compound; symmetry; case; theory; remark; result
HfAlC2; No. 123; -; HISS; -; atomic volume 11 Å3/atom
ordered Mg0.6Zn0.4Te; No. 119; uniaxial [001] strain of +2.25%, laterally clamped; r2SCAN; -; "average nearest-neighbor distance 2.739 Å; d_min(Te–first shell) 2.694 Å; largest Te–ligand distance in the first coordination shell 2.808 Å"
Cs2LaBiTe4; No. 10; -; PBEsol; -; atomic volume 41 Å3/atom
ordered Al1.5Ga0.5SiO5; No. 34; -; HISS; doubtful: it includes the strain energy of another functional's geometry; mixing energy relative to Al2SiO5 and Ga2SiO5 in the Pnnm structure 3.362 meV/atom